First-principles data

| compound | symmetry | case | method | result |
|---|---|---|---|---|
| 3C-SiC | #216 | Pt_Si center, 3C polytype, charge +1, spin 1/2, about C1 symmetry, nucleus: Si with 4 C at 1.88 to 1.90 Å, 3.15 Å from the atom with the most spin | r2SCAN on HSE06 geometries | net spin on the atom (in its Voronoi cell) 0.015 electrons |
| HfZrO4 | Pc | W on Hf's site, polar orthorhombic phase, Hf and Zr in alternate (001) planes, charge -1, spin 3/2, about C1 symmetry, nucleus: Zr with 7 O at 2.05 to 2.29 Å, 3.42 Å from the atom with the most spin | hybrid DFT (HSE06) | net spin on the atom (in its Voronoi cell) 0.013 electrons; net s spin on the atom (in its PAW sphere) 0.003 electrons; net d spin on the atom (in its PAW sphere) 0.010 electrons |